Simulation summary

## reaction H2* → 2 H* on Al-terminated γ-TiAl(110) precovered with 7.3 I per nm², supercell area of 1.37 nm²
RPBE//rev-vdW-DF2 results
remark: not checked against measurements; the surface itself rearranges; the layer rearranges into a lower form than its reference; an adsorbed state may be short-lived; the search may have missed a lower arrangement of the layer; may include a further rebuilding of the surface
ΔE_rxn (species adsorbed separately): -1.45 eV

## W atom dissolved interstitially in amorphous Zr2Al2O7, net charge +2, Fermi energy at midgap, cell average over ground-state sites
PBEsol on r²SCAN geometries results
remark: not checked against measurements; a learned potential made the glass
dissolution energy relative to bulk W: 2.41 eV
E_sol vs. isolated W atom: -6.73 eV

## tantalum monocarbide in Fm-3m, iron-for-tantalum substitution
PBEsol on r²SCAN geometries results
remark: not checked against measurements
solution energy of Fe relative to bulk Fe and bulk Ta: 3.15 eV

## bilayer of α-In2Se3-type In2Te3 (fourfold side down) in AbBcA CbBaC stacking, stacking sequence read from the bottom up, capital letters denote anions
HSE06 on r²SCAN+rVV10 geometries results
remark: not checked against measurements; a layer's own planes slip at some shifts, so it may keep its form only by symmetry
VBM vs. upper vacuum level (at 0.29 of Γ→M): -5.970 eV
wavefunction weight on layer 1 from the bottom at the valence band edge E_v: 0.00 %
wavefunction weight on layer 2 from the bottom at the valence band edge E_v: 100 %
CBM energy at the Γ point referenced to the top-surface vacuum level: -5.658 eV
wavefunction weight on layer 1 from the bottom at the conduction band edge E_c: 91 %
wavefunction weight on layer 2 from the bottom at the conduction band edge E_c: 9 %

## reaction HCOOH* → HCO* + OH* on Mo(110) precovered with 1.1 PhMe per nm², supercell area of 1.75 nm²
harmonic transition-state theory on RPBE//rev-vdW-DF2 results
log10 of the forward rate coefficient in s⁻¹ at 200 °C: 10.1
log10 of the forward rate coefficient in s⁻¹ at 300 °C: 10.7
log10 of the forward rate coefficient in s⁻¹ at 400 °C: 11.1
log10 of the backward rate constant in site⁻¹ s⁻¹ at 300 °C and unit coverages: -2.3

## t-phase (P42/nmc) ZrO2 with an uncompensated O-vacancy concentration of 3.12% of O sites, lattice-matched to the (111) plane of the polar phase at -2% biaxial strain, in its own lowest-energy orientation, Zr32O62 supercell
r²SCAN+rVV10 results
remark: this method missed its lab check
energy relative to the polar orthorhombic Pca2_1 film: 1.0 meV per formula unit

## OH-terminated α-cristobalite SiO2(101) with 4.9 single Si-OH groups per nm², band of the Si-O stretch of OH bonded to Hf and Si (one mode per cell) at the reacting site after the step Hf-O-H* + ZnEt2 → Hf-O-ZnEt* + C2H6 (earlier: HfCl4 binds at O-H and loses Cl as HCl, then H2O replaces the grafted group's Cl with OH, releasing HCl (three times)), 1.6 nm² surface cell
DFT (PBEsol) results
remark: not checked against measurements; another conformer than in r2SCAN+rVV10; the product may have lower forms; rough, from few k-points
IR intensity per cell summed over both in-plane directions: 170 km/mol

## diamond-cubic Ge in Fd-3m, vacancy of Ge next to interstitial Li, net spin 2 μB at charge -1 and 1 μB at charge -2
HISS results
remark: the spin is unsure; this method missed its lab check
E(1−/2−) - E_VBM: 0.46 eV
E_CBM - E(1−/2−): 0.61 eV

## amorphous mixed oxide of indium, gallium and zinc in the atomic proportions 2:1:3, mean spectrum of 8 random O atoms, defect-free, melt-quenched sample 5, broadened by 1 eV, energy scale aligned to the experimental peak of ZnO
LAK with a full core hole on r²SCAN geometries results
remark: such values missed their lab check; a learned potential made the glass
photon energy at which the O K-edge absorption cross section first reaches 0.25 Mb: 532.04 eV
O K-edge XAS intensity-weighted average energy (IWAE, 528–548 eV): 538.50 eV
X-ray energy at which the O K-edge absorption has its only peak: 534.3 eV

## fluorinated rutile SnO2(110) surface with F coverage of 9.3 nm⁻², reaction Sn* + 4 F* + 3 HBr(g) → Sn vacancy + SnFBr3(g) + 3 HF(g) at a top Sn atom (originally bonded to 5 O and 1 F), 1.29 nm² supercell
HSE06-D3(BJ)//r²SCAN+rVV10 results
remark: r2SCAN+rVV10 missed its lab check on which materials etch; sensitive to the slab's thickness
total reaction energy per atom removed: 3.74 eV

## IGZO in P2/m, oxygen self-interstitial paired with an aluminum-for-gallium substitution, ordered cation arrangement, net magnetization 1 μB (q = +1), 0 μB (q = 0)
DD-r²SCAN results
remark: such values missed their lab check
effective phonon energy at charge +1, +1/0 configuration coordinate: 32 meV
ΔE_rel at q = 0, initial geometry q = +1: 1.59 eV
dimensionless Huang–Rhys coupling constant S for the defect relaxing in charge state 0 from its charge +1 geometry: 42
effective phonon energy at charge 0, +1/0 configuration coordinate: 35 meV
emission linewidth at 0 K for electron capture by the +1 charge state: 0.60 eV

## amorphous mixed oxide of indium, gallium and zinc in the atomic proportions 3:2:1, O atom (neighbours Ga at 1.86 Å (which has 4 O), Zn at 1.99 Å (4 O), In at 2.04 Å (4 O)), defect-free, melt-quenched sample 5, broadened by 1 eV, energy scale aligned to the experimental peak of ZnO
r²SCAN with half a core hole results
remark: not checked against measurements; a learned potential made the glass
σ_peak (O K-edge absorption, 1st of 4 peaks): 0.88 Mb
O K-edge XAS intensity at the top of peak 2 of 4 (as a cross section): 1.08 Mb
O K-edge absorption cross section at the 3rd of 4 peaks: 0.58 Mb
σ_abs at the 4th of 4 O K-edge maxima: 0.49 Mb

## gaseous YCp2(SH)⁻, doublet, anion of: bis(cyclopentadienyl)(sulfanyl)yttrium
ωB97X-D3(BJ) results
highest Hirshfeld spin population on one cyclopentadienyl ligand: 0.15
sulfanyl ligand spin population (Hirshfeld): 0.02

## amorphous ternary oxide containing gallium and zinc in a mole ratio of 1 to 5, O atom (bonded to 4 Zn; 2.71 Å from the defect) at interstitial H (charge -1; as H on metal; nearest metals Zn at 1.6 Å, Zn at 1.6 Å, Zn at 2.8 Å, Zn at 2.9 Å and Zn at 3.2 Å)
HSE06 on r²SCAN geometries results
remark: such values missed their lab check; a learned potential made the glass; usually not the lowest form at this charge; includes a lasting rearrangement of the glass; the sign means little, as η is near 1
C_Q(¹⁷O): 1.60 MHz

## 16-formula-unit anatase TiO2 supercell with 1 S substituted for O, SG P1, stress = 0
r²SCAN+rVV10 results
remark: not checked against measurements; functionals give different space groups
proportion of the valence band edge derived from oxygen states: 0.52
proportion of the valence band edge derived from sulfur states: 0.30
proportion of the valence band edge derived from titanium states: 0.18
Ti contribution to the conduction band minimum: 0.98

## β-Si3N4(10-10) bearing 4.5 NH2 and 4.5 NH per nm², following the adsorption of 1.5 HCl per nm², 1.32 nm² supercell
r²SCAN+rVV10 results
number of broken back bonds per cell: 0

## Si(100)-2×1 saturated with one OH and one H per dimer (OH groups aligned on one side of the row), band of the Hf-O stretch of O bonded to Hf and Si (mixed with the motion of the slab's own bonds; Si-O stretch of O bonded to Hf and Si; one mode per cell) at the reacting site before the step O-H* + O-HfCl3* → (O)2HfCl2* + HCl (earlier: HfCl4 binds at O-H and loses Cl as HCl), 1.2 nm² surface cell
rev-vdW-DF2 results
harm. freq.: 476 cm-1

## gaseous InH(NMe2)2, name: bis(dimethylamido)hydridoindium
binary-encounter-Bethe (BEB) theory on G0W0 levels//ωB97X-D3(BJ) results
remark: not checked against measurements
electron-impact ionisation rate coefficient for Maxwellian electrons at kT = 2 eV: 9.7e-16 m³/s
electron-impact ionisation rate coefficient for Maxwellian electrons at kT = 3 eV: 6.1e-15 m³/s
electron-impact ionisation rate coefficient for Maxwellian electrons at kT = 5 eV: 3.4e-14 m³/s
electron-impact ionisation rate coefficient for Maxwellian electrons at kT = 10 eV: 1.6e-13 m³/s

## amorphous ternary oxide containing gallium and zinc in a mole ratio of 2 to 1, O atom (bonded to 1 Ga and 2 Zn; 2.87 Å from the defect) at an O vacancy (charge 0; the missing O was bonded to 2 Ga and 2 Zn; nearest metals Ga at 1.6 Å, Ga at 1.8 Å, Zn at 2.5 Å, Zn at 2.6 Å and Zn at 2.8 Å)
r2SCAN meta-GGA results
remark: not checked against measurements; a learned potential made the glass; with the core hole its sign may differ
initial-state chemical shift of the O 1s binding energy from its mean in the defect-free film: 0.01 eV
ΔE_B(O 1s, initial state) with respect to the same site in the defect-free cell: 0.27 eV

## interstitial H in amorphous In-Hf-Zn oxide (In:Hf:Zn = 3:1:2), 145-atom sample no. 4, Fermi level at the conduction band minimum, against ½H2
HSE06 (relaxed in HSE06) results
remark: a learned potential made the glass; not checked against measurements; includes a lasting rearrangement of the glass
formation energy of a hydroxyl with two nearby trapped electrons at the most stable site in charge state -1: -0.06 eV

## amorphous ternary oxide containing indium and zinc in a mole ratio of 5 to 1, In atom (bonded to 5 O; 3.02 Å from the defect) at interstitial H (charge +1; as a hydroxyl; nearest metals Zn at 2.5 Å, Zn at 2.5 Å, In at 2.7 Å, In at 2.7 Å and In at 2.8 Å)
r2SCAN meta-GGA results
remark: not checked against measurements; a learned potential made the glass; without the cell's charged background, about 0.2 eV higher per unit of positive charge; with the core hole its sign may differ
initial-state chemical shift of the In 1s binding energy from its mean in the defect-free film: 0.32 eV
ΔE_B(In 1s, initial state) with respect to the same site in the defect-free cell: 0.17 eV

## indium(III) nitride, yttrium-for-indium substitution, defect charge q = 0, orientation-averaged
PBEsol (partly with r²SCAN force constants) + T-matrix and Boltzmann transport results
remark: the same calculation in r2SCAN missed its lab check; the host's gap nearly or wholly closes in this functional
κ_L at 300 K with 1 × 10¹⁷ defects/cm³: 112 W/m-K
k_L (300 K, defect conc. 1e18 cm⁻³): 112 W/m-K
κ_lat(300 K) at a defect concentration of 1×10¹⁹ cm⁻³: 107 W/m-K
phonon thermal conductivity at 300 K and a defect density of 1 × 10²⁰ cm⁻³: 83.7 W/m-K
κ_L at 300 K with 1 × 10²¹ defects/cm³: 37.8 W/m-K

## otherwise adsorbate-free InAs(110) surface, reaction C2H5* + H* → C2H6(g) (recombinative desorption) at two top atoms that face each other across a trough (In-C2H5 and As-H), 1.57 nm² supercell
rev-vdW-DF2//r²SCAN+rVV10 results
remark: not checked against measurements
reaction energy to the separated products: -0.85 eV
reaction energy ΔE before by-product desorption, products adsorbed: -1.06 eV
E_des of the gaseous product: 0.20 eV

## Ag in Fm-3m, interstitial N next to a vacancy of Ag
LAK + defect scattering theory results
specific residual resistivity (dilute limit): 9.87 μΩ cm per at.%

## vanadium-doped germanium (Fd-3m) with a substitutional dopant concentration of 6.8×10²⁰ cm⁻³ (1.56 at.%), neutral dopants in a periodic supercell, undoped r2SCAN lattice parameters, without SOC, CBM taken at L
TASK on r²SCAN geometries results
remark: not checked against measurements
shift of the lowest majority-spin VBM-derived level upon doping: -0.197 eV
spectral weight of the lowest majority-spin VBM-derived level: 81 %
majority-spin VB edge shift (doped − undoped), second-lowest split level: 1.382 eV
majority-spin spectral weight of the second-lowest VBM sublevel: 12 %

## gas-phase dissociative electron attachment e⁻ + GeMe3(SMe) → GeMe3⁻ + SMe
CCSD(T)//ωB97X-D3(BJ) results
remark: not checked against measurements
thermochemical onset at 0 K: 2.18 eV

## amorphous In-Zn oxide (In:Zn = 1:5), Zn atom (bonded to 4 O at 1.98 to 2.19 Å), defect-free, quenched sample 3
r²SCAN with semicore states results
remark: such values missed their lab check; a learned potential made the glass
⁶⁷Zn C_Q: -18.8 MHz

## zirconium-doped Ga2O3 in the α (R-3c) phase (Zr on 6.25% of Ga sites, 2.6×10²¹ Zr atoms per cm³), without spin-orbit coupling, periodic arrangement of neutral dopant atoms, undoped bulk r2SCAN cell dimensions
HSE06 on r²SCAN geometries results
remark: this method missed its lab check
optical effective mass for the same electron doping modeled by a rigid Fermi-level shift in the undoped host: 0.513 m0
unscreened plasma energy of the undoped host in the rigid-band approximation at the same electron concentration: 2.64 eV

## wurtzite AlN in P63mc, Hf on Al's site next to interstitial H, charge +1, spin 1/2, about Cs symmetry, nucleus: Al with 4 N at 1.88 to 1.90 Å, 3.91 Å from the atom with the most spin, mean of 2 alike
HSE06 hybrid DFT results
remark: this charge is never the stable one; the isotropic part lacks core polarization
aluminum-27 A-tensor principal value closest to zero: 22.0 MHz
aluminum-27 A-tensor principal value ranked second by magnitude: 22.1 MHz
²⁷Al principal hyperfine constant A_ii (largest in magnitude): 31.6 MHz

## first transition state for Si–N bond cleavage in SiF3-N(CH3)2 (SiCN cluster model) by HF in water, 3 further explicit waters, etchant at 1 mol/L, associative path; at this point: Si-F forms and H transfer
B3LYP-D4/C-PCM results
Si–N distance to the leaving group: 1.702 Å
imaginary frequency (absolute value): 189 cm-1
interatomic distance r(Si-F) for the developing bond: 2.375 Å
angle between the forming bond and the leaving-group bond: 86 deg

## zirconium monocarbide in Fm-3m, tin in an interstitial position
RPBE on r²SCAN geometries results
remark: not checked against measurements; it pushes an atom of C off its site
dissolution energy of Sn, referenced to bulk Sn: 8.30 eV

## anatase titania in I41/amd, germanium-for-titanium substitution, total magnetic moment 1 μB for q = +1 and 0 μB for q = 0
HISS results
remark: such barriers missed their lab check, and real ones can be far lower
classical electron capture barrier at charge +1 from the configuration coordinate diagram: 0.41 eV